Computed values

1. Rb2O2 (P-62m): r2SCAN+rVV10 mean atomic volume 20 Å³ per atom
2. CsCuCdTe2 (I-4m2): DFT-r2SCAN E_form -0.7 eV per atom